Calculated properties

compound & space group & functional & mean free path of electrons at 300 K in r2SCAN, with any correction for spin-orbit coupling [nm] & phonon-limited resistivity at 300 K in r2SCAN, with any correction for spin-orbit coupling [μΩ cm] \\
\hline
Sc$_{3}$Se$_{2}$S$_{2}$ & C2/m, monoclinic & phonons alone in r²SCAN, at 300 K & 8.8 & 32.79 \\